HSE06 run on Al1 F6 Fe1 K1 (C2/c, no. 15) finished: computed energy gap = 4.32 eV
r²SCAN run on Mn1 Mo1 Zr1 (Imma, no. 74) finished: net magnetization = 0.00 Bohr magnetons per atom
r²SCAN run on Ca3 Cu1 Ga3 Si2 (P-62m, no. 189) finished: Ca-3d N(EF) per eV per Ca atom = 0.13, Cu-3d N(EF) per eV per Cu atom = 0.074, Ga-4s N(EF) per eV per Ga atom = 0.070, Ga-4p N(EF) per eV per Ga atom = 0.15, Si-3p N(EF) per eV per Si atom = 0.18
r2SCAN + spin-orbit coupling run on C9H13N3O3 (P-1, no. 2) finished: r2SCAN Eg w/ SOC = 2.55 eV
r²SCAN run on ScMgB4 (Immm) finished: ⟨q_Bader⟩(Sc) = 1.63 e, ⟨q_Bader⟩(Mg) = 1.67 e, ⟨q_Bader⟩(B) = -0.82 e
r²SCAN run on Ge3 Mo1 Pt2 (Pmc21, no. 26) finished: lightness in the CIE L*a*b* color space = 75, a* (CIELAB colour) = 1, b* value = 1, metric chroma C*ab = 1
HSE06 run on C11H14N4O2 (P1, no. 1) finished: computed minimum direct energy gap = 5.81 eV, computed SOC-corrected band gap = 5.76 eV
r²SCAN run on As2 La1 Ru1 (I4/mmm, no. 139) finished: electric field gradient (EFG) Vzz at lanthanum nuclei = -7.76 ×10²¹ V/m², quadrupole asymmetry parameter for lanthanum = 0.00, magnitude of CQ(La) = 38.7 MHz, highest nuclear quadrupole resonance frequency of lanthanum = 8.28 MHz, electric field gradient (EFG) Vzz at ruthenium nuclei = 3.42 ×10²¹ V/m², quadrupole asymmetry parameter for ruthenium = 0.00